Si(100)-(2×1) with H-saturated dimers (1 H on each dimer Si), one impact of a neutral 25 eV Kr atom, incident along the normal, aimed at a point 0.1 Å from the highest Si atom, on a line that passes 0.58 Å from H 1.4 Å above the top and 0.10 Å from Si at the top, slab at 0 K | r²SCAN+rVV10 on r²SCAN geometries (remark: not checked against measurements; not converged with the k-mesh; one trajectory, not a mean) | E_final − E_initial (relaxed slab + outgoing species at rest vs. untouched slab + free projectile) 7.89 eV
structurally rearranged amorphous Si3N4 surface bearing NH2 and NH groups, one impact of a neutral 35 eV Ar atom, incident along the normal, aimed at a point 0.1 Å from the highest Si atom, on a line that passes 0.60 Å from H 0.7 Å above the top and 0.66 Å from N at the top, slab at 0 K | r²SCAN (remark: not checked against measurements; a longer run might end differently; one trajectory, not a mean; a learned potential made the glass) | E_final − E_initial (relaxed slab + outgoing species at rest vs. untouched slab + free projectile) 4.73 eV